indium aluminum antimonide InAlSb2 (P3m1, No. 156), biaxial ε∥ = -1%, (0001) plane by DFT (LDA) → mean electron mass 0.03 m_e
MgCdZn2Te4 (Pm), -0.75% biaxial strain in the (001) plane by PBE+D3 → mean electron mass 0.10 m_e
scandium lutetium aluminum oxide Sc2LuAlO6 (P-6m2, No. 187), under an applied pressure of 1.5 GPa by LAK → mean electron mass 0.63 m_e
Al4PAs3 (R3m, No. 160) by DFT-PBEsol → mean electron mass 0.32 m_e
aluminum zirconium oxide Al2ZrO5 (Cmcm, No. 63) by LAK → mean electron mass 1.43 m_e
CaBaHfZrO6 (Pm, No. 6), uniaxial strain ∥ [100]: +1% by DFT-PBEsol → mean electron mass 0.66 m_e
indium gallium nitride InGa5N6 (R3, No. 146) by DFT-PBE → mean electron mass 0.12 m_e
yttrium scandium gallium nitride YScGa2N4 (R-3m, No. 166) by DFT-PBEsol → mean electron mass 0.43 m_e
gold oxide Au2O3 (Fdd2, No. 43) by DFT-PBEsol → mean electron mass 0.92 m_e
hafnium zirconium sulfide HfZr3S8 (C2/c, No. 15) by DFT-PBEsol → mean electron mass 0.71 m_e
Ag2MgHgAs2S6 (P1, No. 1), uniaxial strain ∥ [100]: -1.5% by DFT-r2SCAN → mean electron mass 0.54 m_e
gallium aluminum arsenide Ga5AlAs6 (Cm, No. 8) by DFT-PBE → mean electron mass 0.02 m_e